First-principles data

Crystal, Space group, System, measured, Method, Remark, Formation energy [eV per atom]
Sc3InGaN5, Imm2, -, -, DFT-r2SCAN, -, -1.28
Ga5P3As2, Cm, -, -, DFT-PBEsol, -, -0.37
La8Sb5S3, R-3m, -, -, DFT-PBEsol, -, -1.59
cattierite (CoS2), -, -, "formation enthalpy = -140.2 kJ/mol (cattierite, 298 K)", DFT-r2SCAN, -, -0.49
Li3Ba3SbBi2, P-62m, -, -, BEEF-vdW, -, -0.82
CrNi2, I4/mmm, -, -, DFT-HSE06, doubtful: it includes the strain energy of another functional's geometry, 0.57
YCu4, I4/mmm, -, -, r2SCAN-L, doubtful: it includes the strain energy of another functional's geometry, -0.13
SnHgSe2, R3m, "sheet, 1 layer", -, r2SCAN+D3(BJ), -, -0.12
Ba2HgSbBi, Cmc2_1, -, -, DFT-PBEsol, -, -0.82
Ru2In3Pb, Fmmm, -, -, PET-OMAD-S (machine-learned potential), -, 0.07
Al3GaBi4S8, P-1, -, -, MACE-MPA-0 (machine-learned potential), -, -0.68
BaSr2Pd2, Cmc21, -, -, DFT-r2SCAN, -, -0.50
Ta2CSb2, R-3m, -, -, MACE-MPA-0 (machine-learned potential), doubtful: it includes the strain energy of another functional's geometry, -0.37
L12 ZrPt3, Pm-3m, -, ZrPt3 (P63/mmc): formation enthalpy = -552 kJ/mol (298 K), optB86b-vdW, doubtful: it includes the strain energy of another functional's geometry, -1.06
Sc2In2S, R-3m, -, -, DFT-HSE06, doubtful: it includes the strain energy of another functional's geometry, -1.00
LiCuGa2Se4, I-42m, -, -, DFT-PBEsol, -, -0.65
TaV2SnS8, P2/m, -, -, DFT-r2SCAN, doubtful: it includes the strain energy of another functional's geometry, -0.90
ZrSn3Te4S4, P2/m, -, -, r2SCAN+D3(BJ), doubtful: it includes the strain energy of another functional's geometry, -0.60
Mn6GeGa, Amm2, -, -, DFT (LDA), doubtful: it includes the strain energy of another functional's geometry, 0.04
Au2N4TeSe, P1, -, -, DFT (LDA), doubtful: it includes the strain energy of another functional's geometry, 0.04
As2S2Se, P2_1/c, -, -, r2SCAN+D3(BJ), -, -0.19
Cs2RbCr3Se6, Cm, -, -, DFT-r2SCAN, -, -1.07
K2Sb2STe3, P1, -, -, DFT-HSE06, -, -0.62
Ti3B3N, Cmcm, -, -, r2SCAN+D3(BJ)-ATM, -, -1.33